First-principles data

1. melt-quenched amorphous Ga0.91Zn0.09O1.455: r²SCAN with HSE06's shift (remark: a learned potential made the glass) refractive index at 633 nm 1.907
2. melt-quenched amorphous Ga0.73Zn0.27O1.365: r²SCAN with HSE06's shift (remark: a learned potential made the glass) refractive index at 633 nm 1.893
3. melt-quenched amorphous In0.43Ga0.4Sn0.17O1.585: r²SCAN with HSE06's shift (remark: a learned potential made the glass) refractive index at 633 nm 2.035
4. melt-quenched amorphous In0.66Sn0.2Ga0.14O1.6: r²SCAN with HSE06's shift (remark: a learned potential made the glass) refractive index at 633 nm 2.100
5. melt-quenched amorphous H33O7Si60 (mass density 2.113 g cm⁻³): r²SCAN with HSE06's shift (remark: a learned potential made the glass; this method failed a lab check: refractive index) refractive index at 633 nm 3.348
6. melt-quenched amorphous In0.53Ge0.22Zn0.13Al0.12O1.545: r²SCAN with HSE06's shift (remark: a learned potential made the glass) refractive index at 633 nm 1.959
7. melt-quenched amorphous Al0.7Si0.14Hf0.09La0.07OxNy (N/(N+O) = 0.16): r²SCAN with HSE06's shift (remark: a learned potential made the glass) refractive index at 633 nm 1.806
8. melt-quenched amorphous In0.66Ga0.34O1.5: r²SCAN with HSE06's shift (remark: a learned potential made the glass) refractive index at 633 nm 2.060
9. amorphous Si55H37N8 at 2.264 g/cm³: r²SCAN with HSE06's shift (remark: a learned potential made the glass; this method failed a lab check: refractive index) refractive index at 633 nm 3.377
10. melt-quenched amorphous Zn0.62In0.24Ga0.14O1.19: r²SCAN with HSE06's shift (remark: a learned potential made the glass) refractive index at 633 nm 2.099
11. melt-quenched amorphous Zn0.75Sn0.25O1.25: r²SCAN with HSE06's shift (remark: a learned potential made the glass) refractive index at 633 nm 2.077
12. melt-quenched amorphous Sn0.37In0.3Ga0.2Zn0.13O1.62: r²SCAN with HSE06's shift (remark: a learned potential made the glass) refractive index at 633 nm 2.046